Calculated properties

According to r2SCAN+rVV10, a freestanding (011)-oriented antipolar Pbca ZrO2 thin film with a thickness of 5 cation layers (indexed with a = 10.1 Å, b = 5.3 Å, c = 5.1 Å, no adsorbates) (remark: not checked against measurements; the k-mesh can miss a band edge) has an E_vac − E_VBM averaged over both surfaces of 6.39 eV, an E_ea averaged over the two sides of 2.34 eV and a calculated bandgap energy (counting any surface states) of 4.05 eV.
At the RPBE//rev-vdW-DF2 level, surface decomposition of SiFI2* to SiI2* + F* on the Si termination of NbSi2(10-12) (remark: not checked against measurements; the surface itself rearranges) shows a surface reaction energy ΔE, each adsorbate in its own cell of 0.15 eV.